First-principles data

compound & space group & method & result \\
\hline
caesium sulfamate & P2$_1$/c, #14 & r2SCAN meta-GGA & rms displacement along one axis at 0 K (Cs) 0.050 Å; rms displacement along one axis at 0 K (N) 0.073 Å; rms displacement along one axis at 0 K (H) 0.138 Å; rms displacement along one axis at 0 K (S) 0.053 Å; rms displacement along one axis at 0 K (O) 0.076 Å \\
BiKMg & P4/nmm, #129 & r²SCAN+rVV10 & rms displacement along one axis at 0 K (K) 0.067 Å; rms displacement along one axis at 0 K (Mg) 0.063 Å; rms displacement along one axis at 0 K (Bi) 0.038 Å \\
BaAg5 & P6/mmm & r2SCAN meta-GGA & rms displacement along one axis at 0 K (Ba) 0.044 Å; rms displacement along one axis at 0 K (Ag) 0.045 Å \\
Cl$_6$Eu$_4$O & P6$_3$mc, #186 & r²SCAN+rVV10 & rms displacement along one axis at 0 K (Eu) 0.040 Å; rms displacement along one axis at 0 K (O) 0.058 Å; rms displacement along one axis at 0 K (Cl) 0.060 Å \\
Ga$_5$HfLa$_3$O$_{14}$ & P321, #150 & r2SCAN meta-GGA & rms displacement along one axis at 0 K (La) 0.035 Å; rms displacement along one axis at 0 K (Ga) 0.038 Å; rms displacement along one axis at 0 K (Hf) 0.029 Å; rms displacement along one axis at 0 K (O) 0.059 Å \\
AgPSe$_3$ & C2/m, #12 & r²SCAN+rVV10 & rms displacement along one axis at 0 K (Ag) 0.058 Å; rms displacement along one axis at 0 K (P) 0.051 Å; rms displacement along one axis at 0 K (Se) 0.050 Å \\
Ca$_3$O$_{12}$Si$_3$V$_2$ & P$\bar{1}$, #2 & r²SCAN+U & rms displacement along one axis at 0 K (Ca) 0.046 Å; rms displacement along one axis at 0 K (V) 0.036 Å; rms displacement along one axis at 0 K (Si) 0.039 Å; rms displacement along one axis at 0 K (O) 0.052 Å \\
BaCoO$_8$V$_2$ & P$\bar{3}$, #147 & r²SCAN+U & rms displacement along one axis at 0 K (Ba) 0.041 Å; rms displacement along one axis at 0 K (Co) 0.036 Å; rms displacement along one axis at 0 K (V) 0.039 Å; rms displacement along one axis at 0 K (O) 0.061 Å \\
Au$_4$S$_3$Tl$_2$ & Pmmn, #59 & r2SCAN meta-GGA & rms displacement along one axis at 0 K (Tl) 0.050 Å; rms displacement along one axis at 0 K (Au) 0.040 Å; rms displacement along one axis at 0 K (S) 0.055 Å \\
Ca$_2$InO$_6$V & P2$_1$/c, #14 & r2SCAN meta-GGA & rms displacement along one axis at 0 K (Ca) 0.050 Å; rms displacement along one axis at 0 K (In) 0.032 Å; rms displacement along one axis at 0 K (V) 0.039 Å; rms displacement along one axis at 0 K (O) 0.058 Å \\
F$_6$MgSrV & P$\bar{3}$1c, #163 & r²SCAN+U & rms displacement along one axis at 0 K (Sr) 0.042 Å; rms displacement along one axis at 0 K (Mg) 0.052 Å; rms displacement along one axis at 0 K (V) 0.044 Å; rms displacement along one axis at 0 K (F) 0.066 Å \\
YMnF$_5$ & C2/c, monoclinic & r²SCAN+U & rms displacement along one axis at 0 K (Y) 0.037 Å; rms displacement along one axis at 0 K (Mn) 0.044 Å; rms displacement along one axis at 0 K (F) 0.073 Å \\
BaMgSnSb2 & Cmc21 & r²SCAN+rVV10 & rms displacement along one axis at 0 K (Ba) 0.043 Å; rms displacement along one axis at 0 K (Mg) 0.063 Å; rms displacement along one axis at 0 K (Sn) 0.045 Å; rms displacement along one axis at 0 K (Sb) 0.043 Å \\
Cr$_2$GaO$_6$Sc & R3, #146 & r²SCAN+U & rms displacement along one axis at 0 K (Sc) 0.039 Å; rms displacement along one axis at 0 K (Ga) 0.035 Å; rms displacement along one axis at 0 K (Cr) 0.035 Å; rms displacement along one axis at 0 K (O) 0.051 Å \\
octalithium silicate & P6$_3$cm, #185 & r2SCAN meta-GGA & rms displacement along one axis at 0 K (Li) 0.078 Å; rms displacement along one axis at 0 K (Si) 0.041 Å; rms displacement along one axis at 0 K (O) 0.056 Å \\
AlCa$_3$N$_3$ & P2$_1$/c, #14 & r2SCAN meta-GGA & rms displacement along one axis at 0 K (Ca) 0.049 Å; rms displacement along one axis at 0 K (Al) 0.043 Å; rms displacement along one axis at 0 K (N) 0.059 Å \\
IrO$_6$PtZn & P$\bar{3}$1c, #163 & r2SCAN meta-GGA & rms displacement along one axis at 0 K (Zn) 0.045 Å; rms displacement along one axis at 0 K (Pt) 0.026 Å; rms displacement along one axis at 0 K (Ir) 0.026 Å; rms displacement along one axis at 0 K (O) 0.052 Å \\
AlCo$_2$Nb$_2$Sb & I$\bar{4}$2d, #122 & r2SCAN meta-GGA & rms displacement along one axis at 0 K (Nb) 0.033 Å; rms displacement along one axis at 0 K (Co) 0.037 Å; rms displacement along one axis at 0 K (Al) 0.047 Å; rms displacement along one axis at 0 K (Sb) 0.031 Å \\
CoK$_2$N$_6$NaO$_{12}$ & Fm$\bar{3}$, #202 & r²SCAN+U & rms displacement along one axis at 0 K (K) 0.066 Å; rms displacement along one axis at 0 K (Na) 0.080 Å; rms displacement along one axis at 0 K (Co) 0.039 Å; rms displacement along one axis at 0 K (N) 0.056 Å; rms displacement along one axis at 0 K (O) 0.073 Å \\
FeB-type NiY & - & r2SCAN meta-GGA & rms displacement along one axis at 0 K (Y) 0.042 Å; rms displacement along one axis at 0 K (Ni) 0.050 Å \\
Fe$_{15}$Ir & Pm$\bar{3}$m, #221 & r2SCAN meta-GGA & rms displacement along one axis at 0 K (Fe) 0.039 Å; rms displacement along one axis at 0 K (Ir) 0.027 Å \\
BaN$_7$Si$_4$Y & P6$_3$mc, #186 & r2SCAN meta-GGA & rms displacement along one axis at 0 K (Ba) 0.034 Å; rms displacement along one axis at 0 K (Y) 0.033 Å; rms displacement along one axis at 0 K (Si) 0.039 Å; rms displacement along one axis at 0 K (N) 0.051 Å \\
BrCl$_5$Cs$_2$Mo & I4mm, #107 & r²SCAN+U+rVV10 & rms displacement along one axis at 0 K (Cs) 0.050 Å; rms displacement along one axis at 0 K (Mo) 0.043 Å; rms displacement along one axis at 0 K (Br) 0.051 Å; rms displacement along one axis at 0 K (Cl) 0.064 Å \\
Tm2ZnS4 & Pnma & r2SCAN meta-GGA & rms displacement along one axis at 0 K (Tm) 0.035 Å; rms displacement along one axis at 0 K (Zn) 0.048 Å; rms displacement along one axis at 0 K (S) 0.051 Å \\
B$_2$HO$_9$P$_2$Rb & P2$_1$/c, #14 & r2SCAN meta-GGA & rms displacement along one axis at 0 K (Rb) 0.058 Å; rms displacement along one axis at 0 K (H) 0.124 Å; rms displacement along one axis at 0 K (B) 0.053 Å; rms displacement along one axis at 0 K (P) 0.042 Å; rms displacement along one axis at 0 K (O) 0.058 Å \\
Be$_2$SSe & P$\bar{4}$m2, #115 & r2SCAN meta-GGA & rms displacement along one axis at 0 K (Be) 0.066 Å; rms displacement along one axis at 0 K (Se) 0.038 Å; rms displacement along one axis at 0 K (S) 0.047 Å \\
Tb2O(SeO3)2 & P42/ncm & r2SCAN meta-GGA & rms displacement along one axis at 0 K (Tb) 0.031 Å; rms displacement along one axis at 0 K (Se) 0.036 Å; rms displacement along one axis at 0 K (O) 0.058 Å \\
Na3ScBr6 & P-31c & r²SCAN+rVV10 & rms displacement along one axis at 0 K (Na) 0.077 Å; rms displacement along one axis at 0 K (Sc) 0.052 Å; rms displacement along one axis at 0 K (Br) 0.056 Å \\
CaLaMgAl2Si3O12(OH) & P21/m & r2SCAN meta-GGA & rms displacement along one axis at 0 K (Ca) 0.050 Å; rms displacement along one axis at 0 K (La) 0.034 Å; rms displacement along one axis at 0 K (Mg) 0.050 Å; rms displacement along one axis at 0 K (Al) 0.043 Å; rms displacement along one axis at 0 K (H) 0.120 Å; rms displacement along one axis at 0 K (Si) 0.039 Å \\
MgMnTeO6 & P312 & r²SCAN+U & rms displacement along one axis at 0 K (Mg) 0.054 Å; rms displacement along one axis at 0 K (Mn) 0.034 Å; rms displacement along one axis at 0 K (Te) 0.028 Å; rms displacement along one axis at 0 K (O) 0.051 Å \\
Mn$_4$O$_9$Ta$_2$ & P$\bar{3}$c1, #165 & r²SCAN+U & rms displacement along one axis at 0 K (Mn) 0.044 Å; rms displacement along one axis at 0 K (Ta) 0.028 Å; rms displacement along one axis at 0 K (O) 0.056 Å \\
rhombohedral gadolinium oxide fluoride & - & r2SCAN meta-GGA & rms displacement along one axis at 0 K (Gd) 0.030 Å; rms displacement along one axis at 0 K (O) 0.054 Å; rms displacement along one axis at 0 K (F) 0.060 Å \\